| Crystal | Symmetry | Method | Bulk modulus [GPa] |
|---|---|---|---|
| C12H8Ag2N4 | C2/c | r2SCAN+rVV10 | 38 |
| GdMnGe₂O₇ | Cmme | r2SCAN+U | 150 |
| lithium trihydrogen selenite | Pc | DFT (r2SCAN) | 30 |
| ordered Ba₀.₅Sr₀.₅As | P6̄2m | r2SCAN+rVV10 | 41 |
| La₃NS₃ | Pnma | DFT (r2SCAN) | 54 |
| Sc₃Ti₂NbN₆ | C2/m | DFT (r2SCAN) | 259 |
| La5Al2Sb | I4/mcm | DFT (r2SCAN) | 46 |
| KCa(NH₂)₃ | P2₁/c | DFT (r2SCAN) | 18 |
| HfTi₂NiPd₃As₄ | Pm | DFT (r2SCAN) | 141 |
| Pd₅Sb | C2/m | DFT (r2SCAN) | 172 |
| La₂MgGa₄Al₃ | P4̄m2 | DFT (r2SCAN) | 70 |
| Y₅AuSn₃ | P6₃/mcm | DFT (r2SCAN) | 68 |
| SrTiN₂ | P4/nmm | DFT (r2SCAN) | 131 |
| C₁₅H₁₁NO₄ | P1̄ | r2SCAN+rVV10 | 15 |
| Ru₃PtGa₄ | Pmmm | DFT (r2SCAN) | 219 |
| ScRu₃Sn₂ | P3̄m1 | DFT (r2SCAN) | 190 |
| LaYPdCu | Amm2 | DFT (r2SCAN) | 68 |
| SrAuSn₃ | I4mm | DFT (r2SCAN) | 57 |
| InNbS₂ | P6̄m2 | DFT (r2SCAN) | 56 |
| La2AlSi2 | P4/mbm | DFT (r2SCAN) | 67 |
| NaCoH₂BP₂O₉ | P2₁/c | r2SCAN+U | 64 |
| Ta₂Nb₃B₆ | Cmmm | DFT (r2SCAN) | 291 |
| CsTmS₂ | R3̄m | r2SCAN+rVV10 | 50 |
| Nb3Mo5 | Im-3m | DFT (r2SCAN) | 238 |
| RuZn₁₅ | P6̄m2 | DFT (r2SCAN) | 108 |
| Y₄O₄S₃ | Amm2 | DFT (r2SCAN) | 102 |
| YCo₂Al₅ | Immm | DFT (r2SCAN) | 107 |
| BaAg₂SnTe₃S | P1 | r2SCAN+rVV10 | 31 |
| Ti₅Co₆Pd | Cmmm | DFT (r2SCAN) | 168 |
| Heusler Fe₂VAl | - | DFT (r2SCAN) | 239 |
| Zr₃As | P4₂/n | DFT (r2SCAN) | 124 |
| LaBe₁₃ | Fm3̄c | DFT (r2SCAN) | 108 |